DFT results

| Formula | Symmetry | Theory | Result |
|---|---|---|---|
| tetragonal ordered In<sub>0.75</sub>Al<sub>0.25</sub>P | I-42m | derived from G0W0@HSE06 | G₀W₀ quasiparticle gap opening relative to HSE06 0.24 eV |
| wolframite InO<sub>4</sub>Ta | P2/c | evGW0 from r2SCAN | minimum vertical QP gap in eigenvalue-only self-consistent GW with fixed W (evGW0) 6.15 eV |